compound & symmetry & method & remark & energy of mixing from MnFe4 and MnCo4 in the C2/m structure [meV/atom] \\
\hline
Co2Fe2Mn & P-1 & BEEF-vdW & doubtful: it includes the strain energy of another functional's geometry & -41.27 \\